Calculated properties

the reaction NiCl2* → NiCl* + Cl* on Al-terminated NiAl(100) by rev-vdW-DF2 (remark: it probably has a faster way to split) → TS Ni···Cl distance (bond cleavage) 2.92 Å, magnitude of the imaginary frequency at the transition state in the rigid-slab approximation 82 cm^-1, net charge on the adsorbate at the saddle point (Bader partitioning) -2.66 e, ZPE difference between transition state and initial state -0.01 eV
SiH2OCH(CH3)2 adsorbed on Si/Ti-terminated Ti5Si3(0001) by rev-vdW-DF2 (remark: the program warned about an electronic state) → longest Si-H bond length in the adsorbate 1.57 Å
SiC (P63mc), interstitial Al at the Si core of the basal 30° Shockley partial, 4H polytype, Burgers vector 1/3⟨1-100⟩, line along ⟨11-20⟩, glide plane (0001), core structure: glide set, with its core atoms paired along the line, one defect per 12.3 Å of line by HSE06 on r²SCAN geometries (remark: the same calculation in r2SCAN missed its lab check in Si) → binding energy to the dislocation in charge state +3 (positive = attractive) 1.36 eV, binding energy to the dislocation in charge state +1 (positive = attractive) 2.15 eV
initially bare amorphous HfO2, then modified (added HCl: 5.0 per nm²), recoil ejection of HfCl3 from the surface, kick along the outward normal to the group HfCl3 as a whole with ligands that it shared with its neighbours, which has 3 Hf-O and 2 Cl-Hf bonds to the surface and whose Hf lies 2.27 Å below the highest atom, 1.19 nm² cell at 0 K, one trajectory after a recoil of 11.77 eV, the departing fragment being the kicked atoms with any ligands that hung on them, less any that have broken away by r²SCAN molecular dynamics (remark: may be off, as the trajectory didn't conserve energy well; a learned potential made the glass) → elevation gain of the departing fragment at 231.97 fs 3.51 Å, elevation gain of the departing fragment at 280.81 fs 4.01 Å, elevation gain of the departing fragment at 336.7 fs 4.50 Å
VSi2 (P6_222), oxygen interstitial (O_i), another low site, O next to 2 Si and 1 V, 1.39 Å from the nearest ideal Si site by RPBE on rescaled r²SCAN geometries (remark: not checked against measurements) → relative energy E_rel with respect to the site most favoured by r2SCAN (O with 2 Si and 2 V neighbours, no zero-point correction) 0.12 eV
wurtzite GaN (P6_3mc), boron incorporated on the nitrogen sublattice (B_N), charge -1, 1 unpaired electron, no free-carrier scattering, averaged over directions by PBEsol (partly with r²SCAN force constants) + T-matrix and Boltzmann transport (remark: the same calculation in r2SCAN missed its lab check on dopants that give free carriers; the defect's scattering is probably a little low; leaves out scattering by the defect's spin or reorientation; the change in the bonds probably reaches beyond the atoms calculated; from a small supercell, whose images affect the defect strongly) → phonon thermal conductivity at 300 K and a defect density of 1 × 10¹⁷ cm⁻³ 224 W/mK, lattice thermal conductivity (LTC) with 1 × 10^18 defects/cm^3 at T = 300 K 220 W/mK, phonon contribution to the thermal conductivity at 300 K with 1 × 10¹⁹ defects per cm³ 190 W/mK, κ_L at 300 K with 1 × 10²⁰ defects/cm³ 97.4 W/mK, κ_L at 300 K with 1 × 10²¹ defects/cm³ 28.9 W/mK
amorphous In-Ga-Zn oxide (In:Ga:Zn = 2:1:1), O atom (neighbours In at 2.05 Å (which has 5 O), In at 2.09 Å (6 O), In at 2.19 Å (6 O); 2.94 Å from the defect) at an O vacancy (charge 0; the missing O was bonded to 1 In, 2 Ga and 1 Zn; nearest metals Ga at 1.6 Å, Ga at 1.6 Å, In at 2.2 Å, Zn at 2.4 Å and In at 3.7 Å) by HSE06 on r²SCAN geometries (remark: such values missed their lab check; a learned potential made the glass) → ¹⁷O NMR quadrupolar coupling parameter C_Q 3.81 MHz, η_Q 0.78
interstitially incorporated Mo in amorphous Sc2O3, charge +6, Fermi level at mid-gap, mean over cells' lowest sites by DFT-r2SCAN (remark: not checked against measurements; a learned potential made the glass) → dissolution energy relative to bulk Mo 0.59 eV, solution energy relative to a free Mo atom -5.02 eV